DFT results

## monoclinic zirconia, Ge_Zr-Mg_Zr, charge -1, spin 1/2, about C1 symmetry, nucleus: Zr with 7 O at 2.05 to 2.31 Å, 3.64 Å from the atom with the most spin
DD-PBE0 on HSE06 geometries results
remark: this charge is never the stable one; the isotropic part lacks core polarization
axial hyperfine parameter b of ⁹¹Zr (defined by A∥ = a + 2b): -1.06 MHz